DFT results

At the r2SCAN+rVV10//rev-vdW-DF2 level, adsorbed CH3C(CH3)NH on Al-terminated NiAl(100) (remark: the same calculation in rev-vdW-DF2 missed its lab check on binding energies) shows a harmonic Gibbs free energy of adsorption at 10 Pa and 200 °C of -1.27 eV, a harmonic Gibbs free energy of adsorption at 10 Pa and 300 °C of -0.97 eV and a harmonic Gibbs free energy of adsorption at 10 Pa and 400 °C of -0.68 eV.